{"compound": "Hf3Pd2In3", "space_group": "P-62m", "system": "(10-10) surface, 6.4 Å film", "method": "AM05", "workfunction [eV]": 3.76}
{"compound": "LaIr2In2", "space_group": "No. 139", "system": "(100) slab, 8.6-Å-thick slab", "method": "r²SCAN", "average nearest-neighbor distance ⟨dNN⟩ [Å]": 2.671, "distance between the top and bottom atomic planes of the slab [Å]": 6.881, "smallest interatomic separation [Å]": 2.417}
{"compound": "Ru3Pt2Ag", "space_group": "No. 8", "system": "(010) slab, 8.1-Å-thick slab", "method": "HSE", "calculated electronic band gap [eV]": 0.00}
{"compound": "Sc2ZrO", "space_group": "No. 65", "method": "GGA-PBEsol", "incompressibility [GPa]": 103}
{"compound": "NaBaAgSnSe4", "space_group": "I-4", "method": "PBEsol+D3(BJ)+SOC", "calculated electronic band gap [eV]": 0.63}
{"compound": "LaCu4Al8", "space_group": "No. 12", "system": "zinc incorporated on the aluminum sublattice (14-fold site), substitution level 1/16", "method": "rev-vdW-DF2", "density of states within about 0.4 eV of the Fermi energy [states/eV per atom]": 0.265}
{"compound": "Na2ScCrSe4", "space_group": "No. 10", "system": "sulfur incorporated on the selenium sublattice (next to 1 Cr, 3 Na and 2 Sc), substitution level 1/16", "method": "rMS-RPBEl", "calculated largest energy gap near the Fermi level [eV]": 0.903, "calculated E_LUMO − E_HOMO [eV]": 0.903}
{"compound": "Nb2CrRu3", "space_group": "R-3m", "method": "RPA@PBEsol", "remark": "doubtful: it includes the strain energy of another functional's geometry", "ΔEf [eV/atom]": -0.11}
{"compound": "LaNi3Zn2", "space_group": "Cmcm", "system": "(110) surface, 18.4 Å film", "method": "HSE", "density of states within about 0.2 eV of the Fermi energy [states/eV per atom]": 0.376}
{"compound": "SrRhSn", "space_group": "P4/nmm", "method": "PET-OMAD-S (machine-learned potential)", "C44 [GPa]": 22.09, "Poisson's ratio from the Hill-averaged bulk and shear moduli": 0.281, "polycrystalline longitudinal sound velocity [km s⁻¹]": 3.420, "transverse sound velocity vt of the polycrystalline aggregate [km s⁻¹]": 1.888, "ΘD (elastic) [K]": 214.0}
{"compound": "Ag7In6", "space_group": "No. 166", "system": "(10-11) slab, 4.8-Å-thick slab", "method": "HSE", "density of states within about 0.2 eV of the Fermi energy [states/eV per atom]": 0.396}
{"compound": "β-Ta2N", "system": "bismuth incorporated on the tantalum sublattice, substitution level 1/18", "method": "optB86b-vdW", "remark": "doubtful: it includes the strain energy of another functional's geometry", "energy of substitution [eV]": 5.08}
{"compound": "ordered In0.125Ga0.875As", "space_group": "No. 6", "system": "neutral interstitial hydrogen, 32 atoms/cell", "method": "r²SCAN", "maximum atomic displacement in the host lattice [Å]": 0.417}
{"compound": "Ca2RhIn3", "space_group": "No. 194", "system": "neutral missing rhodium atom, 36 atoms/cell", "method": "GGA-PBEsol", "density of states within about 0.4 eV of the Fermi energy [states/eV per atom]": 0.518}
{"compound": "Pd5SnSi", "space_group": "No. 123", "system": "neutral missing tin atom, 28-site supercell, all Δμ = 0 relative to the elemental phases", "method": "optB88-vdW", "remark": "doubtful: it includes the strain energy of another functional's geometry", "energy of formation [eV]": 2.50}
{"compound": "SrRhZnIn", "space_group": "No. 160", "system": "(11-20) slab, 8.8-Å-thick slab", "method": "HSEsol", "calculated electronic band gap [eV]": 0.00}